Calculated properties

rhombohedral Hf1 Mo3 W1 Zr1 (R3m), +3% biaxial strain in the (0001) plane, other dimensions held by PET-OMat-S (machine-learned potential) => energy difference ΔE with respect to the unstrained lattice 41.21 meV per atom, avg. in-plane stress (+ = tension) 11.37 GPa
α-GeTe (R3m), +0.75% biaxial strain in the (0001) plane by LDA => energy difference ΔE with respect to the unstrained lattice 0.854 meV per atom, avg. in-plane stress (+ = tension) 0.810 GPa
Nb5Si3 (P63/mcm), -2% biaxial strain in the (11-20) plane by PET-MAD-S 1.6 (machine-learned potential) => energy difference ΔE with respect to the unstrained lattice 13.59 meV per atom, avg. in-plane stress (+ = tension) -6.999 GPa
rhombohedral Au1 F6 Li1 (R-3), -1.6% biaxial strain in the (0001) plane by LDA => energy difference ΔE with respect to the unstrained lattice 1.404 meV per atom, avg. in-plane stress (+ = tension) -1.347 GPa
cubic Ge3 Si5 (P-43m), -2.25% uniaxial strain along [110], other dimensions held by GFN1-xTB (tight binding) => energy difference ΔE with respect to the unstrained lattice 5.321 meV per atom, uniaxial tensile stress (negative in compression) -3.374 GPa
pilsenite (Bi4Te3) (R-3m), +1.5% biaxial strain in the (0001) plane by LDA => energy difference ΔE with respect to the unstrained lattice 3.098 meV per atom, avg. in-plane stress (+ = tension) 0.981 GPa
orthorhombic Fe1 Ni1 O4 Zn1 (Imma), -0.5% biaxial strain in the (100) plane by CHGNet 0.3.0 (machine-learned potential) => energy difference ΔE with respect to the unstrained lattice 0.261 meV per atom, avg. in-plane stress (+ = tension) -0.803 GPa
rhombohedral Mg1 O3 Sn1 (R3m), -2% biaxial strain in the (0001) plane by rev-vdW-DF2 => energy difference ΔE with respect to the unstrained lattice 13.45 meV per atom, avg. in-plane stress (+ = tension) -7.801 GPa
fluorite-type CoSi2, -1.5% biaxial strain in the (111) plane, other dimensions held by r2SCAN (remark: doubtful) => energy difference ΔE with respect to the unstrained lattice 8.606 meV per atom
trigonal Se1 Te3 W2 (P3m1), -3% uniaxial strain along [1-100] by rev-vdW-DF2 => energy difference ΔE with respect to the unstrained lattice 10.29 meV per atom, uniaxial tensile stress (negative in compression) -4.607 GPa
Cu2InGaSe4 (I-4), -2% biaxial strain in the (001) plane by PET-MAD-S 1.6 (machine-learned potential) => energy difference ΔE with respect to the unstrained lattice 3.693 meV per atom, avg. in-plane stress (+ = tension) -1.286 GPa
W3MoO12 (I4mm), +2.4% biaxial strain in the (001) plane, other dimensions held by PBEsol => energy difference ΔE with respect to the unstrained lattice 24.83 meV per atom, avg. in-plane stress (+ = tension) 11.86 GPa
LaLuAl2O6 (I-42m), +2.4% biaxial strain in the (100) plane, other dimensions held by PBEsol (remark: doubtful) => energy difference ΔE with respect to the unstrained lattice 18.09 meV per atom
hexagonal Ag1 Ca1 P1 (P-62m), +0.5% uniaxial strain along [0001] by PBE => energy difference ΔE with respect to the unstrained lattice 0.122 meV per atom, uniaxial tensile stress (negative in compression) 0.508 GPa
MoW3S8 (R3m), -0.75% biaxial strain in the (0001) plane by PBE+D3(BJ) => energy difference ΔE with respect to the unstrained lattice 1.963 meV per atom, avg. in-plane stress (+ = tension) -2.287 GPa
NiSi2 (Fm-3m), -1% uniaxial strain along [110] by PET-MAD-S 1.6 (machine-learned potential) => energy difference ΔE with respect to the unstrained lattice 0.956 meV per atom, uniaxial tensile stress (negative in compression) -2.344 GPa